| crystal | space group | method | remark | ΔH$_{mix}$ relative to CsHO (Cmc21) and KHO (Cmc21) [meV per atom] |
|---|---|---|---|---|
| CsKH2O2 | P1 | r2SCAN-L | doubtful: the cell and its end members may not have kept one structure | 27.63 |